| Formula | Symmetry | Case | Method | Static dielectric constant κ | experimental value |
|---|---|---|---|---|---|
| layered hexagonal AlN | P63/mmc | +0.75% biaxial strain in the (10-10) plane | r2SCAN meta-GGA | 27.2 | unstrained AlN (P63mc): static permittivity = 8.9 |